{"compound": "trigonal dititanium carbide", "space_group": "#166", "system": "F replacing C (FC), substitution level 1/12", "method": "PET-MAD-S 1.6 (machine-learned potential)", "energy of substitution [eV]": -1.20}
{"compound": "BiInO2", "system": "(10-10) surface slab, film thickness ~9 Å, plane indexed on the ordered lattice, As replacing the outermost Bi atoms", "method": "HSE", "DOS within ~0.2 eV of E_F [states/eV per atom]": 0.181}
{"compound": "Cd3STe2", "space_group": "#156", "system": "neutral Te vacancy defect (VTe) (site 4 of 4), pure-element reservoirs, 48-atom supercell", "method": "GGA-PBEsol", "defect formation energy [eV]": 2.50}
{"compound": "AgGaTe2", "space_group": "R3m", "system": "(11-20) surface, 4.4 Å film", "method": "r²SCAN", "surface energy σ [J/m2]": 0.13}
{"compound": "TaSe2", "space_group": "P-6m2", "system": "Ru substituting for Ta (site 1 of 3), 1 in 16", "method": "r2SCAN+D3(BJ)", "remark": "doubtful: the cells may differ in a second way, such as a distortion that only some of them made, so their differences needn't come from the stated change", "energy of substitution [eV]": 0.70}
{"compound": "InPt4Sc3(10-10) surface", "space_group": "#166", "system": "thickness t = 6.6 Å", "method": "GGA-PBEsol", "surface energy σ [J/m2]": 1.52}
{"compound": "ordered Sn0.125Ge0.875Se", "space_group": "#6", "system": "neutral Se vacancy defect (VSe) (site 8 of 8), calculated in a cell of 32 atoms", "method": "r2SCANh", "theoretical widest band gap in the vicinity of the Fermi level [eV]": 0.805, "theoretical energy gap between occupied and unoccupied states [eV]": 0.805}
{"compound": "ordered Mg0.25Cd0.625Zn0.125S", "space_group": "#8", "system": "neutral interstitial Mg (Mg_i), calculated in a cell of 32 atoms", "method": "HSE", "largest host-atom relaxation distance [angstrom]": 1.462}
{"compound": "Mo3Ta2Ti", "space_group": "#123", "system": "neutral Ti vacancy defect (VTi), pure-element reservoirs, 24-atom supercell", "method": "mBEEF", "remark": "doubtful: it includes the strain energy of another functional's geometry", "defect formation energy [eV]": 4.39}
{"compound": "Al2PdAgMg", "space_group": "#2", "method": "r²SCAN", "average volume per atom [Å^3/atom]": 16.6}
{"compound": "Sr2ZnAsBi", "space_group": "#36", "system": "neutral Sr vacancy defect (VSr) (10-fold site), calculated in a cell of 30 atoms", "method": "r2SCAN+D3(BJ)+SOC", "theoretical widest band gap in the vicinity of the Fermi level [eV]": 0.312, "theoretical energy gap between occupied and unoccupied states [eV]": 0.000}
{"compound": "ordered Hf2.5Ti0.5CN2", "space_group": "#164", "system": "neutral N vacancy defect (VN) (site 2 of 2), calculated in a cell of 36 atoms", "method": "HISS", "DOS within ~0.4 eV of E_F [states/eV per atom]": 0.209}
{"compound": "SnRhZrLi", "space_group": "#216", "system": "Pd replacing Rh (PdRh), substitution level 1/8", "method": "r²SCAN", "a-axis lattice constant [angstrom]": 6.456, "⟨d⟩ from the doped site to its 8 NNs [angstrom]": 2.811, "volume change per atom [%]": 0.664}
{"compound": "calcium wolframate", "space_group": "#15", "system": "Lu replacing Ca (LuCa), substitution level 1/4", "method": "GGA-PBEsol", "remark": "doubtful: it relaxed to a cell whose proportions differ from the given one's by over 8%", "net magnetic moment of the simulation cell (spin only) [μB]": 1, "largest on-site spin moment [μB]": 0.168}
{"compound": "ordered In0.625Ga0.375Te0.125Se0.875", "space_group": "#6", "method": "r2SCAN+D3(BJ)", "a-axis lattice constant [angstrom]": 6.877, "lattice constant b [angstrom]": 3.951, "cell parameter along the c axis [angstrom]": 16.80, "conventional-cell β [deg]": 90.41}
{"compound": "HfTaS2Te2", "space_group": "P3m1", "method": "rMS-RPBEl", "DOS within ~0.4 eV of E_F [states/eV per atom]": 0.437}